Simulation summary

Calculations on Sc6Bi2P [P-62m] with PBEsol yield a spectral reflectance at 589 nm of 37.05 %, a 589 nm refractive index of 2.632, an imaginary part of the refractive index at 589 nm of 1.880, a 193 nm refractive index of 1.119 and an imaginary part of the refractive index at 193 nm of 2.184.